TASK on r2SCAN+rVV10 geometries predicts that a shorted capacitor of wurtzite Al0.67Sc0.33N (0001) on Ti-ended TiN(111) and under W(110) (8 cation planes thick, ordered alloy with zigzag chains of the rarer cation, rock-salt TiN and bcc W strained to fit the film, abrupt single-domain model, polarized away from the top interface) (remark: the same calculation in HSE06 missed its lab check; the bottom electrode is strained by up to 5.6%) has an n-type Schottky barrier with polarisation pointing away from the interface of 1.38 eV, a φ$_{Bn}$ at the interface where P points from the film into the electrode of 2.17 eV, a hole barrier height for polarization directed away from the interface of 2.65 eV and a Schottky barrier for holes Φ$_{Bp}$ (P toward the contact) of 1.86 eV. LDA on r2SCAN+rVV10 geometries predicts that a shorted capacitor of wurtzite Al0.67Sc0.33N (0001) on Pt(111) and under Zr-ended ZrN(111) (8 cation planes thick, ordered alloy with zigzag chains of the rarer cation, fcc Pt and rock-salt ZrN strained to fit the film, abrupt single-domain model, polarized toward the top interface) (remark: the same calculation in HSE06 missed its lab check; a band edge may be pinned at the Fermi level) has an n-type Schottky barrier with polarisation pointing away from the interface of 1.34 eV, a φ$_{Bn}$ at the interface where P points from the film into the electrode of 0.19 eV, a hole barrier height for polarization directed away from the interface of 1.13 eV and a Schottky barrier for holes Φ$_{Bp}$ (P toward the contact) of 2.28 eV. PBEsol with a finer k-mesh on r2SCAN+rVV10 geometries gives a (001)-oriented ferroelectric KNbO$_3$ film (P4mm) sandwiched between short-circuited nickel-terminated NiAl(001) electrodes (16 cation planes thick, ending in NbO2 below and KO above, CsCl-type NiAl strained to fit the film, abrupt single-domain model, polarized toward the top interface, reached by spontaneous reversal from the opposite polarity) (remark: the same calculation in HSE06 missed its lab check; sensitive to the k-mesh; carriers spilled into the film in r2SCAN+rVV10, so barriers and fields reflect a pinned band edge, not the interface) an n-type Schottky barrier with polarisation pointing away from the interface of -0.04 eV, a φ$_{Bn}$ at the interface where P points from the film into the electrode of -0.05 eV, a hole barrier height for polarization directed away from the interface of 1.59 eV and a Schottky barrier for holes Φ$_{Bp}$ (P toward the contact) of 1.60 eV. r2SCAN+rVV10 predicts that the short-circuited W(110)/Pca2_1-ZrO$_2$(001)/W(110) heterostructure (8 cation planes thick, bcc W strained to fit the film, abrupt single-domain model, polarization counted from cubic fluorite, with 1 O removed for each outermost cation at its top interface, polarized toward the top interface) (remark: the same calculation in HSE06 missed its lab check) has an n-type Schottky barrier with polarisation pointing away from the interface of 1.38 eV, a φ$_{Bn}$ at the interface where P points from the film into the electrode of 0.49 eV, a hole barrier height for polarization directed away from the interface of 3.04 eV and a Schottky barrier for holes Φ$_{Bp}$ (P toward the contact) of 3.94 eV. LDA on r2SCAN+rVV10 geometries predicts that a shorted capacitor of wurtzite ZnO (0001) between Mo-ended MoN(0001) electrodes (8 cation planes thick, NiAs-type MoN strained to fit the film, single domain) (remark: the same calculation in HSE06 missed its lab check; an interface reacted; a band edge is near the Fermi level in r2SCAN+rVV10, so carriers may spill into the film) has an n-type Schottky barrier with polarisation pointing away from the interface of -0.89 eV, a φ$_{Bn}$ at the interface where P points from the film into the electrode of -1.14 eV, a hole barrier height for polarization directed away from the interface of 1.64 eV and a Schottky barrier for holes Φ$_{Bp}$ (P toward the contact) of 1.89 eV. RPBE on r2SCAN+rVV10 geometries predicts that a shorted capacitor of tetragonal (P4mm) PbTiO$_3$ (001) on SrO-ended SrRuO$_3$(001) and under SrO-ended SrMoO$_3$(001) (17 cation planes thick, ending in TiO2, cubic perovskite SrRuO3 and cubic perovskite SrMoO3 strained to fit the film, abrupt single-domain model, polarized away from the top interface, reached by spontaneous reversal from the opposite polarity) (remark: the same calculation in HSE06 missed its lab check; carriers spilled into the film in r2SCAN+rVV10, so barriers and fields reflect a pinned band edge, not the interface) has an n-type Schottky barrier with polarisation pointing away from the interface of 0.64 eV, a φ$_{Bn}$ at the interface where P points from the film into the electrode of -0.31 eV, a hole barrier height for polarization directed away from the interface of 1.08 eV and a Schottky barrier for holes Φ$_{Bp}$ (P toward the contact) of 2.02 eV. PBEsol on r2SCAN+rVV10 geometries gives a shorted capacitor of tetragonal (P4mm) BaTiO3 (001) on SrO-ended SrRuO3(001) and under Al(001) (17 cation planes thick, ending in TiO2, cubic perovskite SrRuO3 and fcc Al strained to fit the film, abrupt single-domain model, polarized away from the top interface) (remark: the same calculation in HSE06 missed its lab check; an electrode reconstructed; sensitive to spin; carriers spilled into the film in r2SCAN+rVV10, so barriers and fields reflect a pinned band edge, not the interface) an n-type Schottky barrier with polarisation pointing away from the interface of -0.30 eV, a φ$_{Bn}$ at the interface where P points from the film into the electrode of 0.04 eV, a hole barrier height for polarization directed away from the interface of 2.13 eV and a Schottky barrier for holes Φ$_{Bp}$ (P toward the contact) of 1.79 eV. HSE06 band edges on the r2SCAN+rVV10 line-up gives a tetragonal-phase (P4mm) PbTiO$_3$ (001) capacitor with a SrO-ended SrRuO$_3$(001) lower electrode and an Ir(001) upper electrode, shorted (17 cation planes terminated by TiO$_2$, cubic perovskite SrRuO$_3$ and fcc Ir electrodes strained to the film, abrupt, single domain, P pointing away from the top electrode) (remark: this method missed its lab check; carriers spilled into the film in r2SCAN+rVV10, so barriers and fields reflect a pinned band edge, not the interface) an n-type Schottky barrier with polarisation pointing away from the interface of 1.03 eV, a φ$_{Bn}$ at the interface where P points from the film into the electrode of 0.10 eV, a hole barrier height for polarization directed away from the interface of 1.88 eV and a Schottky barrier for holes Φ$_{Bp}$ (P toward the contact) of 2.80 eV. RPBE on r2SCAN+rVV10 geometries gives an orthorhombic (Pca2_1) Hf$_{0.5}$Zr$_{0.5}$O$_2$(001) ferroelectric capacitor with Ti-terminated TiN(111) electrodes at zero bias (thickness 8 cation planes, ordered alloy, rock-salt TiN strained to the film's in-plane lattice, abrupt single-domain, P relative to the cubic fluorite reference, Ru in place of the metal of the top interface's first electrode plane, P oriented away from the top interface) (remark: the same calculation in HSE06 missed its lab check; the film became distorted at an interface) an n-type Schottky barrier with polarisation pointing away from the interface of 1.20 eV, a φ$_{Bn}$ at the interface where P points from the film into the electrode of 0.30 eV, a hole barrier height for polarization directed away from the interface of 2.92 eV and a Schottky barrier for holes Φ$_{Bp}$ (P toward the contact) of 3.81 eV. RPBE on r2SCAN+rVV10 geometries predicts that the Pt(001)/P4mm-BaTiO$_3$(001)/Pt(001) junction in short circuit (17 cation layers with BaO termination, fcc Pt coherently strained to the film in-plane, ideal abrupt interfaces, single domain, full Sr substitution of the outermost cation plane at the top interface, polarization directed toward the bottom interface) (remark: the same calculation in HSE06 missed its lab check) has an n-type Schottky barrier with polarisation pointing away from the interface of 0.78 eV, a φ$_{Bn}$ at the interface where P points from the film into the electrode of 1.00 eV, a hole barrier height for polarization directed away from the interface of 1.14 eV and a Schottky barrier for holes Φ$_{Bp}$ (P toward the contact) of 0.91 eV. HSE06 band edges on the r2SCAN+rVV10 line-up gives a short-circuited TiN(111)/Al$_{0.67}$Sc$_{0.33}$N(0001)/TiN(111) capacitor with a wurtzite film and Ti-terminated electrodes (8 cation planes thick, ordered alloy with zigzag chains of the rarer cation, rock-salt TiN strained to fit the film, abrupt single-domain model, with Sc in place of all the outermost cations at its top interface, polarized away from the top interface) (remark: this method missed its lab check; the electrode is strained by up to 5.6%; carriers spilled into the film in r2SCAN+rVV10, so barriers and fields reflect a pinned band edge, not the interface) an n-type Schottky barrier with polarisation pointing away from the interface of -0.30 eV, a φ$_{Bn}$ at the interface where P points from the film into the electrode of 2.21 eV, a hole barrier height for polarization directed away from the interface of 4.76 eV and a Schottky barrier for holes Φ$_{Bp}$ (P toward the contact) of 2.25 eV. spin-polarized r2SCAN+rVV10 on geometries relaxed without spin predicts that a Pca2_1 Hf$_{0.5}$Zr$_{0.5}$O$_2$(001) ferroelectric capacitor with RuAl(110) top and bottom electrodes in short circuit (d = 8 cation planes, ordered, CsCl-type RuAl strained to the film, ideal abrupt interfaces, one domain, P counted from cubic fluorite, top-interface coverage of 1/2 added F per outermost cation, polarized away from the top interface) (remark: the same calculation in HSE06 missed its lab check) has an n-type Schottky barrier with polarisation pointing away from the interface of 1.52 eV, a φ$_{Bn}$ at the interface where P points from the film into the electrode of 1.72 eV, a hole barrier height for polarization directed away from the interface of 3.09 eV and a Schottky barrier for holes Φ$_{Bp}$ (P toward the contact) of 2.90 eV. r2SCAN+rVV10 predicts that the Pt(111)/w-Al$_{0.67}$Sc$_{0.33}$N(0001)/Pt(111) capacitor in short circuit (8 cation planes thick, ordered alloy with zigzag chains of the rarer cation, fcc Pt strained to fit the film, abrupt single-domain model, with Ga in place of all the outermost cations at its top interface, polarized toward the top interface) (remark: the same calculation in HSE06 missed its lab check) has an n-type Schottky barrier with polarisation pointing away from the interface of 1.79 eV, a φ$_{Bn}$ at the interface where P points from the film into the electrode of 2.29 eV, a hole barrier height for polarization directed away from the interface of 1.50 eV and a Schottky barrier for holes Φ$_{Bp}$ (P toward the contact) of 1.00 eV. spin-polarized r2SCAN+rVV10 on geometries relaxed without spin gives the Zr(0001)/w-ZnO(0001)/Zr(0001) junction in short circuit (N = 8 cation planes, hexagonal close-packed Zr strained to the film, monodomain) (remark: the same calculation in HSE06 missed its lab check; an interface reacted; sensitive to the k-mesh; a band edge is near the Fermi level in r2SCAN+rVV10, so carriers may spill into the film) an n-type Schottky barrier with polarisation pointing away from the interface of -0.19 eV, a φ$_{Bn}$ at the interface where P points from the film into the electrode of -0.29 eV, a hole barrier height for polarization directed away from the interface of 1.37 eV and a Schottky barrier for holes Φ$_{Bp}$ (P toward the contact) of 1.47 eV. RPBE on r2SCAN+rVV10 geometries gives the Ru(0001)/w-AlN(0001)/Ru(0001) junction in short circuit (8 cation planes thick, hcp Ru strained to fit the film, abrupt single-domain model, with 1 N added for each outermost cation at its top interface, polarized toward the top interface) (remark: the same calculation in HSE06 missed its lab check) an n-type Schottky barrier with polarisation pointing away from the interface of 2.69 eV, a φ$_{Bn}$ at the interface where P points from the film into the electrode of 2.79 eV, a hole barrier height for polarization directed away from the interface of 1.65 eV and a Schottky barrier for holes Φ$_{Bp}$ (P toward the contact) of 1.55 eV. r2SCAN+rVV10 gives a shorted capacitor of polar (Pca21) Hf0.5Zr0.5O2 (001) on Ti-ended TiN(111) and under Au(111) (8 cation planes thick, ordered alloy, rock-salt TiN and fcc Au strained to fit the film, abrupt single-domain model, polarization counted from cubic fluorite, polarized away from the top interface) (remark: the same calculation in HSE06 missed its lab check; the film became distorted at an interface) an n-type Schottky barrier with polarisation pointing away from the interface of 2.34 eV, a φ$_{Bn}$ at the interface where P points from the film into the electrode of 0.40 eV, a hole barrier height for polarization directed away from the interface of 2.29 eV and a Schottky barrier for holes Φ$_{Bp}$ (P toward the contact) of 4.22 eV. r2SCAN+rVV10 gives the short-circuited Mo(110)/Pca2_1-ZrO$_2$(001)/Mo(110) heterostructure (8 cation planes thick, bcc Mo strained to fit the film, abrupt single-domain model, polarization counted from cubic fluorite, with 1/2 F added for each outermost cation at its top interface, polarized away from the top interface) (remark: the same calculation in HSE06 missed its lab check) an n-type Schottky barrier with polarisation pointing away from the interface of 1.46 eV, a φ$_{Bn}$ at the interface where P points from the film into the electrode of 1.42 eV, a hole barrier height for polarization directed away from the interface of 2.96 eV and a Schottky barrier for holes Φ$_{Bp}$ (P toward the contact) of 3.00 eV. TASK on r2SCAN+rVV10 geometries gives the Ir(001)/P4mm-KNbO$_3$(001)/Ir(001) junction in short circuit (16 cation layers, NbO$_2$-terminated bottom and KO-terminated top, fcc Ir strained to match the film, abrupt interfaces, single domain, polarization up after spontaneous reversal from down) (remark: the same calculation in HSE06 missed its lab check; sensitive to the k-mesh; a band edge is near the Fermi level in r2SCAN+rVV10, so carriers may spill into the film) an n-type Schottky barrier with polarisation pointing away from the interface of 0.38 eV, a φ$_{Bn}$ at the interface where P points from the film into the electrode of 0.09 eV, a hole barrier height for polarization directed away from the interface of 2.06 eV and a Schottky barrier for holes Φ$_{Bp}$ (P toward the contact) of 2.35 eV. r2SCAN+rVV10 gives the short-circuited Mo(110)/Pca2_1-Hf$_{0.5}$Zr$_{0.5}$O$_2$(001)/Mo(110) heterostructure (8 cation planes thick, ordered alloy, bcc Mo strained to fit the film, abrupt single-domain model, polarization counted from cubic fluorite, with Zr in place of all the outermost cations at its top interface, polarized away from the top interface) (remark: the same calculation in HSE06 missed its lab check) an n-type Schottky barrier with polarisation pointing away from the interface of 1.81 eV, a φ$_{Bn}$ at the interface where P points from the film into the electrode of 1.50 eV, a hole barrier height for polarization directed away from the interface of 2.80 eV and a Schottky barrier for holes Φ$_{Bp}$ (P toward the contact) of 3.10 eV. LDA on r2SCAN+rVV10 geometries gives a shorted capacitor of polar (Pca21) Hf0.5Zr0.5O2 (111) between Pt(111) electrodes (6 cation planes thick, ordered alloy, fcc Pt strained to fit the film, abrupt single-domain model, polarization counted from cubic fluorite, with 1/2 N added for each outermost cation at its top interface, polarized toward the top interface) (remark: the same calculation in HSE06 missed its lab check; an electrode reconstructed) an n-type Schottky barrier with polarisation pointing away from the interface of 2.04 eV, a φ$_{Bn}$ at the interface where P points from the film into the electrode of 1.78 eV, a hole barrier height for polarization directed away from the interface of 1.96 eV and a Schottky barrier for holes Φ$_{Bp}$ (P toward the contact) of 2.22 eV. TASK on r2SCAN+rVV10 geometries gives an orthorhombic (Pca2_1) HfO$_2$(001) ferroelectric capacitor with Ti-terminated TiN(111) electrodes at zero bias (8 cation planes thick, rock-salt TiN strained to fit the film, abrupt single-domain model, polarization counted from cubic fluorite, with 1/2 O removed for each outermost cation at its top interface, polarized away from the top interface) (remark: the same calculation in HSE06 missed its lab check) an n-type Schottky barrier with polarisation pointing away from the interface of 1.66 eV, a φ$_{Bn}$ at the interface where P points from the film into the electrode of 1.63 eV, a hole barrier height for polarization directed away from the interface of 4.18 eV and a Schottky barrier for holes Φ$_{Bp}$ (P toward the contact) of 4.21 eV. PBEsol on r2SCAN+rVV10 geometries predicts that a shorted capacitor of wurtzite Al0.67Sc0.33N (0001) between W(110) electrodes (8 cation planes thick, ordered alloy with zigzag chains of the rarer cation, bcc W strained to fit the film, abrupt single-domain model, with 2/3 N added for each outermost cation at its top interface, polarized away from the top interface) (remark: the same calculation in HSE06 missed its lab check; an electrode reconstructed) has an n-type Schottky barrier with polarisation pointing away from the interface of 1.59 eV, a φ$_{Bn}$ at the interface where P points from the film into the electrode of 1.16 eV, a hole barrier height for polarization directed away from the interface of 1.17 eV and a Schottky barrier for holes Φ$_{Bp}$ (P toward the contact) of 1.61 eV. PBEsol with a finer k-mesh on r2SCAN+rVV10 geometries predicts that a shorted capacitor of tetragonal (P4mm) KNbO3 (001) between SrO-ended SrMoO3(001) electrodes (17 cation planes thick, ending in NbO2, cubic perovskite SrMoO3 strained to fit the film, started as one domain, polarity named as it started) (remark: the same calculation in HSE06 missed its lab check; the film split into two opposed domains, so its polarization and field are only means; sensitive to the k-mesh; carriers spilled into the film in r2SCAN+rVV10, so barriers and fields reflect a pinned band edge, not the interface; rough, as the potential in the film isn't linear) has an n-type Schottky barrier with polarisation pointing away from the interface of -0.31 eV, a φ$_{Bn}$ at the interface where P points from the film into the electrode of -0.37 eV, a hole barrier height for polarization directed away from the interface of 1.83 eV and a Schottky barrier for holes Φ$_{Bp}$ (P toward the contact) of 1.89 eV. spin-polarized r2SCAN+rVV10 on geometries relaxed without spin gives the short-circuited W(110)/Pca2_1-Hf$_{0.5}$Zr$_{0.5}$O$_2$(001)/W(110) heterostructure (8 cation planes thick, ordered alloy, bcc W strained to fit the film, abrupt single-domain model, polarization counted from cubic fluorite, with V in place of all the outermost cations and 1/2 O added for each outermost cation at its top interface, polarized toward the top interface) (remark: the same calculation in HSE06 missed its lab check; sensitive to spin) an n-type Schottky barrier with polarisation pointing away from the interface of 1.61 eV, a φ$_{Bn}$ at the interface where P points from the film into the electrode of 2.90 eV, a hole barrier height for polarization directed away from the interface of 3.02 eV and a Schottky barrier for holes Φ$_{Bp}$ (P toward the contact) of 1.73 eV.